tetragonal HfTa2C3(001) (No. 139), 13.5 Å film by rev-vdW-DF2 -> average DOS within approximately ±0.2 eV of the Fermi level 0.324 states/eV per atom
monoclinic Ag3Cu3Sn2 (No. 6), Ni_Ag center (site 1 of 3), 8.33% Ni by DFT-PBEsol -> average DOS within approximately ±0.4 eV of the Fermi level 0.285 states/eV per atom
monoclinic ordered In0.25Ga0.25Al0.5P (No. 6) by DFT-r2SCAN -> average bond length from In to its 4 closest atoms 2.530 angstrom
cubic FeCoTi2 (No. 225) by DFT-PBEsol -> polycrystalline Poisson's ratio ν (Hill average) 0.324, v_L (polycrystal) 6.525 km s⁻¹, shear sound speed (polycrystalline) 3.332 km s⁻¹, Debye temperature from elastic constants 478.6 K